formula & space group & method & remark & highest-frequency Γ mode without LO–TO splitting [cm⁻¹] \\
\hline
monoclinic La$_{6}$S$_{2}$SbTe$_{3}$ & #12 & PET-OMat-S (machine-learned potential) & without LO-TO splitting & 232 \\
cubic AuCuHfZn & #216 & PET-OMat-S (machine-learned potential) & without LO-TO splitting & 148 \\
monoclinic HfS$_{8}$V$_{2}$Zr & #12 & rVV10 & without LO-TO splitting & 338 \\
Ba2SrGa & P4/mmm & PET-OMAD-S (machine-learned potential) & without LO-TO splitting & 108 \\
Ca4IrCu & C2/c & PET-OMAD-S (machine-learned potential) & without LO-TO splitting & 239 \\
tetragonal Nb$_{2}$PdZr$_{2}$ & #139 & MACE-MPA-0 (machine-learned potential) & without LO-TO splitting & 198 \\
tetragonal CuMoTi$_{6}$ & #139 & MACE-MPA-0 (machine-learned potential) & without LO-TO splitting & 234 \\
orthorhombic Ge$_{3}$Sc & #63 & SevenNet-l3i5 (machine-learned potential) & without LO-TO splitting & 239 \\
monoclinic La$_{8}$PdSn$_{2}$ & #12 & PET-OMat-S (machine-learned potential) & without LO-TO splitting & 125 \\
Sc4PdAg3 & P4/mmm & PET-OMat-S (machine-learned potential) & without LO-TO splitting & 222 \\
rhombohedral Fe$_{6}$Ge$_{4}$Sc & #166 & PBEsol & not the ground state; without LO-TO splitting & 341 \\
tetragonal BiFSe$_{2}$Sr & #129 & PET-MAD-S 1.6+D3(BJ) (machine-learned potential) & without LO-TO splitting & 322 \\
monoclinic Pb$_{2}$SeSn$_{2}$Te$_{3}$ & #12 & PBEsol & without LO-TO splitting & 116 \\
orthorhombic Mo$_{2}$NbW & #71 & PET-OMAD-S (machine-learned potential) & without LO-TO splitting & 250 \\
monoclinic Pt$_{3}$S$_{9}$SeSn$_{2}$ & #8 & MACE-MPA-0+D3(BJ) (machine-learned potential) & without LO-TO splitting & 339 \\
cubic BaPdSn & #198 & SevenNet-0 (machine-learned potential) & without LO-TO splitting & 169 \\
trigonal MgPbSe$_{3}$Sn & #156 & PBEsol & without LO-TO splitting & 226 \\
In5PAs2Sb2 & Imm2 & PET-OMat-S (machine-learned potential) & without LO-TO splitting & 288 \\
tetragonal GeO$_{4}$Ra$_{2}$ & #139 & PET-MAD-S 1.6 (machine-learned potential) & without LO-TO splitting & 465 \\
cubic AsNi$_{2}$ & #225 & MACE-MPA-0 (machine-learned potential) & without LO-TO splitting & 241 \\
tetragonal GeHfTi & #139 & MACE-MPA-0 (machine-learned potential) & without LO-TO splitting & 292 \\
LaMnSbO6 & P312 & PBEsol & without LO-TO splitting & 669 \\
tetragonal Ag$_{4}$CuIn & #123 & PBEsol & without LO-TO splitting & 192 \\
monoclinic Ag$_{4}$Ga$_{5}$Zn$_{2}$ & #12 & PBEsol & without LO-TO splitting & 196 \\